{"compound": "Sr-site-substituted SrZrO3 in the perovskite structure (6 Ba per 8 f.u.)", "system": "a single unstressed quasi-random cell", "method": "PBEsol", "remark": "not checked against measurements", "E − 0.25 E(perovskite SrZrO3) − 0.75 E(perovskite BaZrO3) [meV per formula unit]": 39.2}